Q: What does r2SCAN meta-GGA give for Fe4N (Pm-3m, cubic)?
A: The theoretical bandgap is 0.0 eV.

Task: estimate the DFT (PBEsol) result for YF3 (Fm-3m, cubic).
Answer: average electron effective mass 0.83 mₑ

Q: What does PET-OMAD-S (machine-learned potential) give for In3Ga2ScN6 (P3m1, trigonal) (remark: without LO-TO splitting)?
A: The maximum zone-center phonon frequency (no LO-TO splitting) is 656 cm-1.

Q: What does HSE06@PBE give for wurtzite AlN (P63mc)?
A: The theoretical bandgap is 5.4 eV.
In experiments on AlN (P63mc), the band gap is 6.23 eV (wurtzite).

Q: What does DFT (PBEsol) give for B2 YIr (remark: doubtful)?
A: The electronic DOS in a window of about ±0.2 eV centered on the Fermi energy is 0.245 states/eV per atom and the Fermi velocity averaged over the Fermi surface is 2.318 10⁵ m/s.

Task: estimate the r2SCAN+SOC result for Ge7Si (Pmn21, orthorhombic) (remark: doubtful: it includes the strain energy of another functional's geometry).
Answer: enthalpy of formation 0.0 eV/atom

Q: What does DFT (PBEsol) give for Ti4CrAlN2 (P-6m2, hexagonal) (-0.5% uniaxial strain along [0001])?
A: The average Poisson strain is 0.088 %.

Task: estimate the DFT (PBE) result for zinc blende CuCl (F-43m, cubic) (remark: doubtful).
Answer: Poisson's ratio from the Hill-averaged bulk and shear moduli 0.402 and isotropic aggregate V_P 3.925 km s⁻¹
As measured, it has a Poisson's ratio of 0.396 (zincblende, Hill average from single-crystal stiffnesses, ultrasonic pulse) and a longitudinal speed of sound of 3.512 km/s (zincblende, Hill average from single-crystal stiffnesses, ultrasonic pulse).